{"formula": "orthorhombic Ba3Zn2In3", "sg": "Cmcm, orthorhombic", "xc": "DFT-r2SCAN", "5p-projected electron count per In site in the occupied bands": 3.1, "In 5p-band center vs. E_F (occupied states) [eV]": -1.57}
{"formula": "tetragonal KLi2I3", "sg": "P-4m2, tetragonal", "xc": "r2SCAN+rVV10", "3p-projected electron count per K site in the occupied bands": 6.0, "potassium 3p band centre (filled states only, valence band top at zero) [eV]": -13.02, "5p-projected electron count per I site in the occupied bands": 5.7, "iodine 5p band centre (filled states only, valence band top at zero) [eV]": -1.18}
{"formula": "monoclinic MnFeOTe", "sg": "P2_1/m, monoclinic", "xc": "DFT-r2SCAN", "5s-projected electron count per Te site in the occupied bands": 1.8, "Te 5s-band center vs. E_F (occupied states) [eV]": -11.70, "5p-projected electron count per Te site in the occupied bands": 4.7, "Te 5p-band center vs. E_F (occupied states) [eV]": -3.09}
{"formula": "triclinic C28H28O2P2", "sg": "P-1, triclinic", "xc": "r2SCAN+rVV10", "2p-projected electron count per O site in the occupied bands": 5.0, "oxygen 2p band centre (filled states only, valence band top at zero) [eV]": -1.44}